Simulation summary

C_i near the nitrided SiO2/4H-SiC(11-20) interface, depth 0.9 Å in 4H-SiC (interface 2), coordination 1C+2Si for q = +2, 4Si for q = -2
functional: DFT (r2SCAN)
remark: one site in one model; the defect moves or rebonds away from this site; the same calculation in HSE06 missed its lab check
transition level above valence band of 4H-SiC (+1/0): 0.82 eV